First-principles data

We ran r2SCAN+rVV10 and r2SCAN on HgAsP in R3m and found that its strongest Raman line is 427 cm-1, its strongest Raman line percent of area is 54, its strongest Raman line efficiency is 8800 ×10⁻⁹ per cm per sr, its total Raman efficiency is 16000 ×10⁻⁹ per cm per sr and its mean electronic permittivity is 13.04.